Computed values

Within r2SCAN, Ga for Si in plane 4 (site 1, with 1 Ge and 3 Si as neighbours) at a contact of amorphous Ti0.50(Si,Ge)0.50 on Si0.5Ge0.5, sample 4 is found to have a volume added by the dopant of 0.0889 Å³, an energy left once the dopant is taken out of 0.00088 eV and a volume change left once the dopant is taken out, in size of 0.57 Å³. Se substituting for Ge in the amorphous layer at the Ti0.50(Si,Ge)0.50/Si0.5Ge0.5 interface (site 3, coordinated by 4 Ti and 3 Si, wide sample 3) was studied in r2SCAN, where its volume added by the dopant equals 8.07 Å³, its energy left once the dopant is taken out equals 0.24 eV and its volume change left once the dopant is taken out, in size equals 1.1 Å³. Within r2SCAN, Sb in a void of the film (site 1, with 1 Ti and 8 Si as neighbours) at a contact of amorphous Ti0.50Si0.50 on Si, sample 1 is found to have a volume added by the dopant of 17.6 Å³, an energy left once the dopant is taken out of 0.00076 eV and a volume change left once the dopant is taken out, in size of 0.090 Å³. the arsenic impurity replacing the silicon atom at site 1 (surrounded by 4 Si) in atomic layer 3 of sample 23 of an amorphous Ti0.50(Si,Ge)0.50 contact to Si0.5Ge0.5 was studied in r2SCAN, where its volume added by the dopant equals 1.76 Å³, its energy left once the dopant is taken out equals 0.00047 eV and its volume change left once the dopant is taken out, in size equals 0.038 Å³. In for Si in plane 3 (site 1, with 4 Si as neighbours) at a contact of amorphous Ti0.50Si0.50 on Si, sample 7 was studied in r2SCAN, where its volume added by the dopant equals 7.93 Å³, its energy left once the dopant is taken out equals 0.00055 eV and its volume change left once the dopant is taken out, in size equals 0.13 Å³. P_Ge on the film side of the a-Ti0.33(Si,Ge)0.67/Si0.5Ge0.5 interface (site 5, coordinated by 3 Ti and 2 Si, sample 3) was studied in r2SCAN, where its volume added by the dopant equals -2.53 Å³, its energy left once the dopant is taken out equals 2e-05 eV and its volume change left once the dopant is taken out, in size equals 0.094 Å³. Within r2SCAN, the Al-for-Si substitution on the amorphous side of the Ti0.62(Si,Ge)0.38/Si0.5Ge0.5 junction (sample 4, site 4, local environment: 6 Ti, 2 Ge, 2 Si) is found to have a volume added by the dopant of 1.81 Å³, an energy left once the dopant is taken out of -0.00010 eV and a volume change left once the dopant is taken out, in size of 0.0094 Å³. Sn for Si in plane 2 (site 1, with 4 Si as neighbours) at a contact of amorphous Mo0.33Si0.67 on Si, sample 3 was studied in r2SCAN, where its volume added by the dopant equals 4.71 Å³, its energy left once the dopant is taken out equals 0.040 eV and its volume change left once the dopant is taken out, in size equals 1.3 Å³. Within r2SCAN, B for Si in plane 3 (site 4, with 4 Si as neighbours) at a contact of amorphous Ti0.33Si0.67 on Si, sample 4 is found to have a volume added by the dopant of -9.07 Å³, an energy left once the dopant is taken out of 0.0023 eV and a volume change left once the dopant is taken out, in size of 0.22 Å³.